Simulation summary

With a collision-limit estimate on r2SCAN-D4//PBE0-D3(BJ), we obtain for the gas-phase reaction [ZnMe(SH)]2 → 2 ZnMe(SH) (remark: not checked against measurements) a log10 of an upper bound on the high-pressure rate constant in s⁻¹ (200 °C) of 9.6, a log10 of an upper bound on the high-pressure rate constant in s⁻¹ (300 °C) of 11.1 and a log10 of an upper bound on the high-pressure rate constant in s⁻¹ (400 °C) of 12.2.